First-principles data

GGA-PBEsol gives TiV3Ru4 in Im-3m an E_mix (ref. VRu and TiRu, both Pm-3m) of 6.496 meV atom⁻¹, an isotropic Poisson ratio (VRH) of 0.330, a longitudinal sound velocity vl (polycrystalline) of 6.477 km/s, a polycrystalline transverse sound velocity of 3.261 km/s and an elastic Debye temperature θD of 458.9 K.